{"formula": "HfScNi2Al10", "sg": "I4/mmm", "xc": "HSE06 hybrid DFT", "electronic density of states near the Fermi level (within about 0.4 eV) [states/eV per atom]": 0.261}
{"formula": "hexagonal Mg4Zn3", "sg": "P6/mmm", "xc": "HSE06 hybrid DFT", "electronic density of states near the Fermi level (within about 0.4 eV) [states/eV per atom]": 0.273}
{"formula": "Hf2Sn2S5Se3", "sg": "Pm", "case": "As substituting for S (site 2 of 5), 1 in 10", "xc": "DFT-LDA", "calculated energy separation between the highest filled and lowest empty states [eV]": 0.000}
{"formula": "TaPd9In2", "sg": "I4/mmm", "xc": "HSE06 hybrid DFT", "calculated electronic band gap [eV]": 0.0}
{"formula": "triclinic GaAlSbAs", "sg": "P1", "xc": "HSE06 hybrid DFT", "calculated electronic band gap [eV]": 0.8}
{"formula": "(110)-oriented cubic TiIrZn2 surface", "sg": "F-43m", "case": "12.9 Å film", "xc": "GGA-PBEsol", "remark": "doubtful: the cells may differ in a second way, such as a distortion that only some of them made, so their differences needn't come from the stated change", "work function φ [eV]": 4.4}
{"formula": "(11-20)-oriented rhombohedral Hf3ZrC2N2 surface", "sg": "R3m", "case": "8.1 Å film", "xc": "HISS", "work function φ [eV]": 2.9}
{"formula": "monoclinic Ni2Co3RuSi4", "sg": "P2/m", "xc": "GGA-PBEsol", "remark": "doubtful: the cell and its end members may not have kept one structure", "mixing energy relative to NiCo2Si2 and NiRu2Si2 in the Pmma structure [meV per atom]": 3.225}